First-principles data

Ir1 Ni1 Rh1 Ta1 (Pmmm) was studied in r²SCAN, where its L* equals 82, its CIELAB a* equals -1, its CIELAB yellow-blue coordinate b* equals -2 and its C* (CIELAB color) equals 2. As1 Ir1 La1 (P63/mmc) was studied in r²SCAN, where its L* equals 70, its CIELAB a* equals 3, its CIELAB yellow-blue coordinate b* equals -3 and its C* (CIELAB color) equals 4. Within r2SCAN+rVV10, BaCuBi2 (Cmcm) is found to have a L* of 71, a CIELAB a* of 3, a CIELAB yellow-blue coordinate b* of -1 and a C* (CIELAB color) of 3. Within r2SCAN+rVV10, GdTe (Fm-3m) is found to have a L* of 61, a CIELAB a* of 19, a CIELAB yellow-blue coordinate b* of 32 and a C* (CIELAB color) of 37.